compound; case; functional; remark; change in E_ads with respect to the pristine surface (positive = less strongly bound) [eV]
HCOO on EtCp-precovered Ir(111) (1.2 EtCp/nm²); A = 1.61 nm²; optB88-vdW//rev-vdW-DF2; "the same calculation in rev-vdW-DF2 missed its lab check on clean surfaces; the clean surface's cell may differ in width"; -0.09